WO3 (amorphous, OH: 4.1 nm⁻², W native oxide model) vs SiO2 (amorphous, OH: 4.1 nm⁻²), initial uptake of (cyclopentadienyl)tris(dimethylamido)hafnium with no inhibitor, precursor at 10 Pa by transition-state theory on HSE06-D3(BJ)//r2SCAN+rVV10 (no better than guessing on published processes) (remark: r2SCAN+rVV10 missed its lab check on sticking probabilities; first steps on ideal surfaces, not a film's selectivity; one patch of a glass that a learned potential made; the slab has a lower form; this approach missed its lab check on selectivity; uptake on oxidised W may be too high) => lg of the uptake rate on surface-oxidised W relative to that on SiO2, at 150 °C 0.0, lg of the uptake rate on surface-oxidised W relative to that on SiO2, at 250 °C 0.0, lg of the uptake rate on surface-oxidised W relative to that on SiO2, at 350 °C 0.0